r2SCAN meta-GGA gives Ca<sub>2</sub>CoGa<sub>6</sub> [P-3m1, trigonal] a mean Bader charge on calcium atoms of 1.33 e, a mean Bader charge on cobalt atoms of -0.47 e and a mean Bader charge on gallium atoms of -0.37 e.
r2SCAN meta-GGA gives EuCuScSeS2 [Cmcm] a mean Bader charge on europium atoms of 1.51 e, a mean Bader charge on copper atoms of 0.35 e, a mean Bader charge on scandium atoms of 1.83 e, a mean Bader charge on selenium atoms of -1.15 e and a mean Bader charge on sulfur atoms of -1.27 e.